an N dangling bond (backed by two Si) with added H near the interface of Si3N4 on the polar faces of GaN, 3.3 Å into the amorphous Si3N4 from interface 1, the Ga face, (0001), of GaN against Si3N4 by HISS (remark: one site in one model; shallow levels aren't counted; a lower structure may be missing; a form with H as a separate proton is probably lower) → stable charge state across the GaN band gap 0.00 e